## all-amorphous Al<sub>2</sub>O<sub>3</sub>-on-In<sub>3</sub>GaZn<sub>2</sub>O<sub>8</sub> stack, O atom (bonded to 1 Zn at 1.95 Å and 2 In at 2.07 Å; 5.7 Å from the defect's centre; 6.8 Å into the amorphous In3GaZn2O8 from the interface) at an O vacancy (charge 0; 6.8 Å into the amorphous In3GaZn2O8 from the interface) in a stack
r2SCAN ΔSCF on HSE06 geometries results
remark: atoms' shifts narrowly missed their lab check; one small model of the interface; includes a wider rearrangement of the stack; atoms move off their sites
O 1s binding energy shift relative to the average inside the defect-free amorphous In<sub>3</sub>GaZn<sub>2</sub>O<sub>8</sub>: -1.25 eV

## rutile titanium(IV) oxide [P4<sub>2</sub>/mnm, tetragonal], Ti vacancy (V<sub>Ti</sub>), μ<sub>tot</sub>(q = -3) = 1 μB, μ<sub>tot</sub>(q = -4) = 0 μB
r2SCAN results
remark: one charge is never the lowest (negative U); one charge would lose its carrier to a band; depends on the cell's size; such barriers missed their lab check, and real ones can be far lower
classical electron capture barrier at charge -3 from the configuration coordinate diagram: 0.35 eV

## the aqueous cleavage of the Al-N bond of AlCl2(H2O)-NH2 (a cluster model of AlN) by water, 3 further explicit waters, in pure water, hydrolysis
ωB97M-V/SMD//B3LYP-D4 results
remark: this method missed its lab check; the metal has fewer neighbors than in many solids, so may react far more easily than its film; the metal may hold too few waters; ωB97M-V's barriers on metals are below measured ones
activation free energy at 25 °C (largest rise from the reactants or any earlier minimum): 38.1 kJ/mol
log10(k<sub>Eyring</sub>/s⁻¹) per bond at 25 °C in pure water: 6.1

## gaseous Mg(EtCp)(NH2), name: amido(ethylcyclopentadienyl)magnesium
ωB97X-D3(BJ) results
shortest Mg–C bond length (central atom to ligand): 2.298 Å
longest center-to-ligand Mg–C distance: 2.313 Å
Mg–N distance: 1.892 Å
EtCp-Mg-N angle: 177 degrees

## 4H-carborundum, defect pair of Ga on the Si site and vanadium on the Si site, 4H polytype, charge -1, spin 1/2, on the hexagonal site of Si and the quasi-cubic site of Si, about Cs symmetry, nucleus: Si with 4 C at 1.84 to 1.90 Å, 3.12 Å from the atom with the most spin, mean of 2 alike
PBEsol on HSE06 geometries results
remark: the isotropic part lacks core polarization
Si-29 contact hyperfine constant: -33.9 MHz
anisotropic HF interaction constant b for ²⁹Si (defined by A∥ = a + 2b): -1.58 MHz

## cubic yttrium sesquioxide, Al–N complex (Al<sub>Y</sub>–N<sub>O</sub>), charge 0, C1 symmetry, atom: the defect's N, with 1 Al, 3 Y and 3 O as neighbours
r2SCAN results
largest wavenumber from the one-atom partial Hessian (rest of the lattice frozen): 511 cm^-1
Einstein wavenumber along the intermediate principal axis (all other atoms fixed): 348 cm^-1
Einstein wavenumber along the softest principal axis (all other atoms fixed): 339 cm^-1

## cubic IrAl [Pm-3m, cubic], N at a vacancy of Ir near Ir on Al's site
PBEsol results
remark: not checked against measurements; may not be converged with the cell's size
formation energy relative to that of interstitial N next to a vacancy of Al: -0.97 eV

## magnesium monoxide, B–vacancy complex (B<sub>Mg</sub>–V<sub>O</sub>), charge +1, atom: B with 2 O at 1.43 Å and 3 Mg at 2.37 to 2.45 Å, part of the defect
r2SCAN results
net Bader charge on B in the ground state: 0.84 e

## 2H-MoTe2 (P63/mmc) with Br on 2.08% of the Te sites (5.4×10²⁰ cm⁻³), bulk layered crystal, periodic array of neutral dopants, at the undoped r2SCAN+rVV10 lattice, site symmetry m, no spin-orbit coupling
TASK on r2SCAN+rVV10 geometries results
remark: not checked against measurements; another form is close in energy, and other methods may prefer it; other states lie between the host-like edges
computed dopant-induced band-gap change ΔE<sub>g</sub> between host-derived band edges: 0.003 eV

## wurtzite beryllium monoxide, F–vacancy complex (F<sub>O</sub>–V<sub>O</sub>), lowest-energy configuration for each charge state
HSE06 results
remark: its two charges lie on unlike sites or axes; a charge isn't stable at this strain; not checked against measurements
thermodynamic transition level ε(0/-1) relative to the valence band maximum under -2% biaxial strain in the (001) plane: 7.005 eV

## amorphous gallium zinc oxide with an atomic Ga:Zn ratio of 2:1, Zn atom (with a share of the trapped electrons; neighbours O at 2.03, 2.06 and 2.44 Å; nearest metal Ga at 2.43 Å; 1.74 Å from the defect) at an O vacancy (charge 0; the missing O was bonded to 2 Ga and 1 Zn; nearest metals Ga at 1.7 Å, Zn at 1.7 Å, Ga at 2.4 Å, Ga at 3.2 Å and Ga at 3.5 Å)
r2SCAN results
remark: not checked against measurements; a learned potential made the glass; with the core hole its sign may differ
Zn 1s binding energy shift in the initial-state approximation, relative to the Zn mean in the pristine film: 0.85 eV
initial-state Zn 1s core-level shift (CLS) from the same atom's binding energy in the pristine structure: 0.44 eV

## reaction of adsorbed RhCl(CO)<sub>2</sub> with adsorbed Al to give adsorbed Rh(CO)<sub>2</sub> and adsorbed AlCl on Rh(111) pre-covered with 11.9 Al atoms per nm², cell cross-section 1.01 nm^2
harmonic transition-state theory on optB88-vdW//rev-vdW-DF2 results
remark: the same calculation in rev-vdW-DF2 missed its lab check on clean surfaces' barriers; a bond is so stretched that an adsorbate may be little more than its pieces; an adsorbed state may be short-lived; it may split as it lands; the surface itself rearranges; the layer rearranges into a higher form than its reference, and a lower one may exist; the search may have missed a lower arrangement of the layer; the barrier may be too low, as DFT didn't follow the whole path; no saddle, as the path falls straight to the products; may be too fast, as any rise to the separated fragments isn't counted
log10 of the site-normalized forward rate constant in s⁻¹ at unit coverages, 200 °C: 10.6
log10 of the site-normalized forward rate constant in s⁻¹ at unit coverages, 300 °C: 10.9
log10 of the site-normalized forward rate constant in s⁻¹ at unit coverages, 400 °C: 11.1

## gaseous TiCl4(thf), name: tetrachloro(tetrahydrofuran)titanium
ωB97X-D3(BJ) results
q<sub>Hirshfeld</sub>(Ti): 0.39 e
minimum Hirshfeld atomic charge q(Cl): -0.17 e
max. Hirshfeld charge on one Cl atom: -0.15 e
HPA charge on the THF ligand: 0.23 e

## free-standing (100) slab of tetragonal (P42/nmc) HfO<sub>2</sub> with 8 cation layers, Miller indices referred to a 3.6 × 3.6 × 5.2 Å cell, NH substituted for O, 1 per 37 Å² surface cell on each side
r2SCAN+rVV10 results
remark: not checked against measurements; it may have no barrier to the lower form; only metastable
cation interlayer distance d_1,2, counted from the surface and averaged over the two sides of the slab: 1.504 Å
cation interlayer distance d_2,3, counted from the surface and averaged over the two sides of the slab: 1.874 Å
cation interlayer distance d_3,4, counted from the surface and averaged over the two sides of the slab: 1.799 Å
cation interlayer distance d_4,5, counted from the surface and averaged over the two sides of the slab: 1.754 Å

## amorphous indium gallium oxide with an atomic In:Ga ratio of 1:1, O vacancy holding one H (charge 0; as H on metal; the missing O was bonded to 1 In and 2 Ga; nearest metals Ga at 1.8 Å, In at 2.1 Å, Ga at 2.8 Å, In at 3.5 Å and Ga at 3.7 Å)
HSE06 results
remark: not checked against measurements; a learned potential made the glass; it may ionize in a larger cell
energy with respect to the mean of the two adjacent charge states (positive means this state is never stable): 0.87 eV

## substitutional Ag at the Si site 0.4 Å below the Sc-terminated ScSi(010) surface, lattice constants c < a < b
rev-vdW-DF2 results
perpendicular height of silver measured from the outermost atoms of the clean surface: -0.19 Å
shift of Ag from its lattice site: 0.20 Å
Ag–Si nearest-neighbour distance: 2.59 Å
Ag–Sc nearest-neighbour distance: 2.76 Å
Bader charge of the silver atom: -1.37 e
maximum host-atom displacement Δr<sub>max</sub>: 0.07 Å

## reaction of HF<sub>2</sub>⁻(aq) with the low-k SiOCH model cluster Si(CH<sub>3</sub>)F<sub>2</sub>-OSiH<sub>3</sub> that cleaves the Si–O bond, 3 extra explicit H2O, [etchant] = 1 M, associative pathway
ωB97M-V/C-PCM//B3LYP-D4 results
remark: this method missed its lab check; the vibrations don't confirm a saddle
Gibbs free energy of the second transition state (H transfer) relative to the separated reactants at 25 °C: 43.9 kJ/mol
Gibbs free energy change from the isolated reactants to transition state 3 (silicon–oxygen bond scission) at 25 °C: 57.4 kJ/mol

## H interstitial in amorphous Sn-Zn-O (Sn:Zn = 1:1), OH species in charge state +1, O–Zn bond length 1.94 Å, O–Sn bond length 2.11 Å, nonbonded H···O 1.75 Å to the next O
r2SCAN results
remark: a learned potential made the glass; this method's wavenumbers just missed their lab check
harmonic O-H stretching frequency: 3346 cm^-1
O-H bond length: 0.984 Å
q<sub>Bader</sub>(H): 0.62 e

## AlH<sub>2</sub>I(ads) → AlH<sub>2</sub>(ads) + I(ads) on Al-terminated NiAl(100)
rev-vdW-DF2 results
remark: this method puts whole depositions too far uphill
reaction energy with each species adsorbed separately: -0.30 eV

## TiN(111), with a full layer of NH in the places of the next N, etch step *NH + HF(g) → F (on 1 Ti) + *NH-H (HF splitting its H-F bond), 0.93 nm^2 surface supercell
r2SCAN+rVV10 results
N-H separation at the saddle point (bond formed in the reaction): 1.02 Å
fluorine-hydrogen distance in the transition-state geometry, for the bond that breaks: 2.80 Å
lower bound on the imaginary-mode wavenumber of the transition state: 139 cm^-1

## distorted form of the adsorbate-free c-TaN(100) surface, C atom (bonded to F and 2 C) of intact adsorbed hexafluorobutadiene, adsorbate coverage of 0.65 per nm²
RPBE ΔSCF on r2SCAN+rVV10 geometries results
remark: not checked against measurements; the thin slab distorts; the surface is metastable, as it has a lower form; the slab is probably too thin, so it may be 0.4 eV off; at best metastable, as a reacted form is lower
core-level C 1s binding-energy shift (relative to C bonded to 2 C and F in gaseous C4F6, after adding the adsorbate-free surface's work function): -3.95 eV

## interstitial nitrogen near the interface of SiO<sub>2</sub> on Si<sub>3</sub>N<sub>4</sub>, depth of 1.7 Å in amorphous SiO<sub>2</sub> from interface 1, 3 Si neighbor(s) in charge state +1, 2 Si neighbor(s) in charge state -3
TASK results
remark: one site in one model; includes a wider rearrangement of the stack; the defect moves or rebonds away from this site; not converged with the cell's size; its depth differs with its charge; the same calculation in HSE06 missed its lab check
effective U for charge state 0: 1.28 eV
effective U for charge state -1: 0.19 eV
effective U for charge state -2: 0.45 eV

## amorphous In-Ga-Zn oxide (In:Ga:Zn = 1:3:6), H atom (neighbours In at 1.90 Å (which has 4 O), In at 2.09 Å (5 O); nearest O at 2.54 and 2.65 Å) at an O vacancy holding two H (charge +2; as one H on metal and a hydroxyl; the missing O was bonded to 3 In and 1 Zn; nearest metals In at 2.2 Å, In at 2.4 Å, Zn at 2.5 Å, In at 3.1 Å and In at 3.2 Å)
r2SCAN results
remark: such values missed their lab check, which had only other elements; a learned potential made the glass
C_Q (e²qQ/h) of ²H: 0.033 MHz
EFG asymmetry parameter η: 0.69

## rutile germanium(IV) oxide [P4<sub>2</sub>/mnm, tetragonal], Os on the Ge site (Os<sub>Ge</sub>), μ<sub>tot</sub>(q = +2) = 0 μB, μ<sub>tot</sub>(q = +1) = 1 μB
HSE06 results
(+/2+) double donor level above the valence band: 0.82 eV
(+/2+) double donor level below the conduction band: 2.95 eV

## elemental silicon, interstitial Cu (Cu<sub>i</sub>), charge 0, spin 1/2, about Td symmetry, nucleus: Si with 4 Si at 2.36 Å, 4.69 Å from the atom with the most spin, mean of 4 alike
HSE06 results
remark: probably depends on the cell's size
net spin within the atom's Voronoi cell: 0.004 electrons
s-projected spin magnetization within the atom's PAW sphere: 0.003 electrons

## amorphous gallium zinc oxide with an atomic Ga:Zn ratio of 1:5, Ga atom (bonded to 4 O; 2.80 Å from the defect) at interstitial H (charge -1; as a hydroxyl; nearest metals Zn at 2.4 Å, Zn at 2.5 Å, Zn at 2.5 Å, Zn at 2.6 Å and Ga at 2.8 Å)
HSE06 on r2SCAN geometries results
remark: such values missed their lab check; a learned potential made the glass; metals trap two of the electrons, and in HSE06 such forms are almost never as stable as charge +1; includes a lasting rearrangement of the glass
C_Q (e²qQ/h) of ⁷¹Ga: -14.6 MHz

## orthorhombic zirconium disilicide [Cmcm, orthorhombic], interstitial Zn (Zn<sub>i</sub>) diffusion, with b the longest axis and c the shortest
r2SCAN results
Bader charge of Zn in the lowest-energy configuration: -0.40 e
magnetic moment of Zn in the lowest-energy state: 0 μ_B
relaxation volume in the lowest-energy state: 15.4 Å3
minimum Zn-Si distance in the ground state: 2.31 Å
minimum Zn-Zr distance in the ground state: 2.90 Å

## pristine (-111) facet of m-ZrO<sub>2</sub>, surface Zr atom (bonded to 6 O, and to O of the adsorbate; 1.4 Å below the adsorbate-free surface's top heavy atom; one of 3 alike) beside intact adsorbed dicobalt hexacarbonyl tert-butylacetylene, adsorbate coverage of 0.75 per nm²
r2SCAN ΔSCF on r2SCAN+rVV10 geometries results
remark: its lab check passed, but had no case like this; at best metastable, as a reacted form is lower; less sure for a transition metal in a compound
initial-state contribution to the substrate-referenced zirconium 3d5/2 binding-energy shift: 0.05 eV

## H interstitial in 5:1:3 (In:Ga:Zn) amorphous In-Ga-Zn oxide, 168-atom model no. 4, E<sub>F</sub> = E<sub>CBM</sub>, chemical potential from ½H<sub>2</sub>
HSE06 (relaxed in HSE06) results
remark: a learned potential made the glass; the activation energy is too high, to judge by measurements
formation plus migration energy for long-range diffusion, from the lowest-energy site, charge state +1: -0.13 eV

## 2H-MoS<sub>2</sub>:Ru (P63/mmc, [Ru] = 7.7×10²⁰ cm⁻³, 4.17% of Mo sites), bulk layered host, neutral dopants in periodic supercell geometry, lattice held at undoped r2SCAN+rVV10 values, site sym. mm2, w/o SOC
TASK on r2SCAN+rVV10 geometries results
remark: not checked against measurements; another form is close in energy, and other methods may prefer it; the valence band edge is ill-defined
energy shift upon doping of the lowest component of the split valence band maximum: -0.104 eV
Bloch spectral weight of the lowest level of the split VBM: 78 %
doping-induced shift of the second-lowest sublevel of the split valence band edge: 0.199 eV
SW of the 2nd-lowest VBM sublevel: 18 %

## a-In–Ga–Zn–O with cation ratio In:Ga:Zn = 5:1:6, In atom (bonded to 4 O and 1 H; to 5 O without the defect; 1.83 Å from the defect) at an O vacancy holding one H (charge -1; as H on metal; the missing O was bonded to 2 In and 2 Zn; nearest metals Zn at 1.8 Å, In at 1.9 Å, In at 1.9 Å, Zn at 2.5 Å and Zn at 3.1 Å)
LAK on r2SCAN geometries results
remark: such values missed their lab check, which had only other elements; a learned potential made the glass; the structure isn't a minimum in HSE06; metals trap two of the electrons, and in HSE06 such forms are almost never as stable as charge +1
¹¹⁵In nuclear quadrupole coupling constant (C_Q): -253 MHz

## clean GaAs(110) surface, surface As atom (bonded to 3 Ga, and to Al of the adsorbate; 0.1 Å below the adsorbate-free surface's top heavy atom; one of 2 alike) beside the adsorbed product of the step AlMe3 → AlMe2* + Me*, adsorbate coverage of 0.74 per nm²
PBEsol ΔSCF on r2SCAN+rVV10 geometries results
remark: its lab check passed, but had no case like this; its calibration, in a metal, may not carry over; the product may have lower forms
As 3d5/2 core ionization energy (relative to the vacuum level of the surface with no adsorbate, calibrated using one experimental peak): 45.69 eV